Computed values

A surface Ir atom (bonded to 9 Ir, and to C and Al of the adsorbate; 0.2 Å above the adsorbate-free surface's top heavy atom; one of 2 alike) beside intact adsorbed AlEt3 on Ir(111) (clean surface) (θ = 0.98 nm⁻²) was studied in PBEsol ΔSCF on r2SCAN+rVV10 geometries (remark: its lab check passed, but had no case like this; partly dissociated, with a bond stretched by over 18%), where its E_B(Ir 4f7/2) (E_F = 0, calibrated to one experimental line) equals 60.56 eV and its binding energy offset of the iridium 4f7/2 photoemission peak from the substrate's own peak equals -0.25 eV.